C₁₀H₁₂N₈S₂Zn (No. 15) by r²SCAN+rVV10 -> H 1s orbital occupancy per atom 0.7, barycentre of the filled part of the H 1s band referenced to the valence band edge Ev -5.74 eV, S 3p orbital occupancy per atom 4.3, barycentre of the filled part of the S 3p band referenced to the valence band edge Ev -1.41 eV
intermetallic ZrPtCuZn (No. 216) by r2SCAN meta-GGA -> Zr 4d orbital occupancy per atom 3.3, centre of gravity of the occupied Zr 4d states with respect to the Fermi energy -2.78 eV, Pt 5d orbital occupancy per atom 9.0, centre of gravity of the occupied Pt 5d states with respect to the Fermi energy -3.81 eV, Cu 3d orbital occupancy per atom 9.7, centre of gravity of the occupied Cu 3d states with respect to the Fermi energy -3.20 eV
C₁₄H₆Cl₂CuN₂O₈ (No. 2) by r²SCAN+rVV10 -> N 2p orbital occupancy per atom 1.8, barycentre of the filled part of the N 2p band referenced to the valence band edge Ev -8.07 eV, H 1s orbital occupancy per atom 0.7, barycentre of the filled part of the H 1s band referenced to the valence band edge Ev -6.02 eV, Cl 3p orbital occupancy per atom 5.0, barycentre of the filled part of the Cl 3p band referenced to the valence band edge Ev -3.13 eV
Nb₃AsP₆O₂₄ (No. 146) by r2SCAN meta-GGA -> P 3p orbital occupancy per atom 1.0, barycentre of the filled part of the P 3p band referenced to the valence band edge Ev -6.22 eV, O 2p orbital occupancy per atom 5.0, barycentre of the filled part of the O 2p band referenced to the valence band edge Ev -4.01 eV
intermetallic Mg₈IrCu₂ (No. 12) by r2SCAN meta-GGA -> Ir 5d orbital occupancy per atom 8.8, centre of gravity of the occupied Ir 5d states with respect to the Fermi energy -2.25 eV, Cu 3d orbital occupancy per atom 9.9, centre of gravity of the occupied Cu 3d states with respect to the Fermi energy -3.19 eV
MoGeSi (No. 129) by r2SCAN meta-GGA -> Si 3p orbital occupancy per atom 2.7, centre of gravity of the occupied Si 3p states with respect to the Fermi energy -4.89 eV
intermetallic Ca₂La₂Y (No. 164) by r2SCAN meta-GGA -> La 5d orbital occupancy per atom 2.5, centre of gravity of the occupied La 5d states with respect to the Fermi energy -0.88 eV, La 4f orbital occupancy per atom 0.1, centre of gravity of the occupied La 4f states with respect to the Fermi energy -0.64 eV, Y 4d orbital occupancy per atom 1.8, centre of gravity of the occupied Y 4d states with respect to the Fermi energy -0.87 eV
intermetallic Fe₄Pd₅Pt₄ (No. 87) by r2SCAN meta-GGA -> Fe 3d orbital occupancy per atom 6.4, centre of gravity of the occupied Fe 3d states with respect to the Fermi energy -3.97 eV, Pd 4d orbital occupancy per atom 9.3, centre of gravity of the occupied Pd 4d states with respect to the Fermi energy -3.24 eV, Pt 5d orbital occupancy per atom 9.1, centre of gravity of the occupied Pt 5d states with respect to the Fermi energy -3.40 eV
La₃Ag₂N (lanthanum silver nitride) (No. 65) by r2SCAN meta-GGA -> N 2p orbital occupancy per atom 3.9, centre of gravity of the occupied N 2p states with respect to the Fermi energy -3.00 eV
intermetallic MgHfAgIn (No. 99) by r2SCAN meta-GGA -> Hf 5d orbital occupancy per atom 3.2, centre of gravity of the occupied Hf 5d states with respect to the Fermi energy -1.78 eV, Ag 4d orbital occupancy per atom 9.8, centre of gravity of the occupied Ag 4d states with respect to the Fermi energy -5.43 eV, In 5s orbital occupancy per atom 1.2, centre of gravity of the occupied In 5s states with respect to the Fermi energy -5.97 eV
LuIrH₃ (lutetium iridium hydride) (No. 63) by r2SCAN meta-GGA -> H 1s orbital occupancy per atom 1.1, centre of gravity of the occupied H 1s states with respect to the Fermi energy -7.00 eV
CuAuF₅ (copper gold fluoride) (No. 15) by r²SCAN+U+rVV10 -> Cu 3d orbital occupancy per atom 9.1, barycentre of the filled part of the Cu 3d band referenced to the valence band edge Ev -2.92 eV, Au 5d orbital occupancy per atom 8.6, barycentre of the filled part of the Au 5d band referenced to the valence band edge Ev -2.78 eV, F 2p orbital occupancy per atom 5.6, barycentre of the filled part of the F 2p band referenced to the valence band edge Ev -3.03 eV
Y₂CoIr₃Si₄ (yttrium cobalt iridium silicide) (No. 115) by r2SCAN meta-GGA -> Y 4d orbital occupancy per atom 2.1, centre of gravity of the occupied Y 4d states with respect to the Fermi energy -2.96 eV, Co 3d orbital occupancy per atom 8.0, centre of gravity of the occupied Co 3d states with respect to the Fermi energy -1.73 eV, Ir 5d orbital occupancy per atom 8.1, centre of gravity of the occupied Ir 5d states with respect to the Fermi energy -3.57 eV
intermetallic Sc₄PdZn₂Al (No. 166) by r2SCAN meta-GGA -> Sc 3d orbital occupancy per atom 2.0, centre of gravity of the occupied Sc 3d states with respect to the Fermi energy -1.82 eV, Pd 4d orbital occupancy per atom 9.3, centre of gravity of the occupied Pd 4d states with respect to the Fermi energy -3.68 eV, Zn 3d orbital occupancy per atom 9.9, centre of gravity of the occupied Zn 3d states with respect to the Fermi energy -7.36 eV
AuScTe2 (P21/c) by r²SCAN+rVV10 -> Te 5p orbital occupancy per atom 4.5, barycentre of the filled part of the Te 5p band referenced to the valence band edge Ev -2.49 eV
C₁₇H₁₀N₂O₄ (No. 2) by r²SCAN+rVV10 -> C 2p orbital occupancy per atom 2.6, barycentre of the filled part of the C 2p band referenced to the valence band edge Ev -4.58 eV, H 1s orbital occupancy per atom 0.7, barycentre of the filled part of the H 1s band referenced to the valence band edge Ev -5.13 eV, O 2p orbital occupancy per atom 4.6, barycentre of the filled part of the O 2p band referenced to the valence band edge Ev -2.91 eV
Sr2Ir4Ga3Sn (P-4m2) by r2SCAN meta-GGA -> Ir 5d orbital occupancy per atom 8.3, centre of gravity of the occupied Ir 5d states with respect to the Fermi energy -2.33 eV, Ga 4s orbital occupancy per atom 1.3, centre of gravity of the occupied Ga 4s states with respect to the Fermi energy -6.81 eV, Ga 4p orbital occupancy per atom 2.3, centre of gravity of the occupied Ga 4p states with respect to the Fermi energy -3.15 eV
intermetallic ScRuRhAl (No. 47) by r2SCAN meta-GGA -> Al 3p orbital occupancy per atom 2.1, centre of gravity of the occupied Al 3p states with respect to the Fermi energy -3.06 eV
K₃UBr₆ (potassium uranium bromide) (No. 14) by r²SCAN+U -> K 3p orbital occupancy per atom 6.0, barycentre of the filled part of the K 3p band referenced to the valence band edge Ev -14.21 eV, U 6d orbital occupancy per atom 1.7, U 5f orbital occupancy per atom 3.2, barycentre of the filled part of the U 5f band referenced to the valence band edge Ev -0.08 eV, Br 4p orbital occupancy per atom 5.6
intermetallic LaNi₂Rh (No. 166) by r2SCAN meta-GGA -> Rh 4d orbital occupancy per atom 8.3, centre of gravity of the occupied Rh 4d states with respect to the Fermi energy -2.59 eV
La5Sn3 (P63/mcm) by r2SCAN meta-GGA -> Sn 5p orbital occupancy per atom 3.0, centre of gravity of the occupied Sn 5p states with respect to the Fermi energy -1.52 eV
Mg2Co3Zn (R-3m) by r2SCAN meta-GGA -> Co 3d orbital occupancy per atom 7.9, centre of gravity of the occupied Co 3d states with respect to the Fermi energy -2.21 eV, Zn 3d orbital occupancy per atom 10, centre of gravity of the occupied Zn 3d states with respect to the Fermi energy -7.41 eV
intermetallic Mg₆NiAg₅ (No. 71) by r2SCAN meta-GGA -> Ni 3d orbital occupancy per atom 9.1, centre of gravity of the occupied Ni 3d states with respect to the Fermi energy -1.35 eV, Ag 4d orbital occupancy per atom 9.9, centre of gravity of the occupied Ag 4d states with respect to the Fermi energy -5.40 eV
half-Heusler HfIrBi by r2SCAN meta-GGA -> Hf 5d orbital occupancy per atom 2.9, centre of gravity of the occupied Hf 5d states with respect to the Fermi energy -2.43 eV, Ir 5d orbital occupancy per atom 8.1, centre of gravity of the occupied Ir 5d states with respect to the Fermi energy -2.90 eV, Bi 6s orbital occupancy per atom 1.6, centre of gravity of the occupied Bi 6s states with respect to the Fermi energy -11.78 eV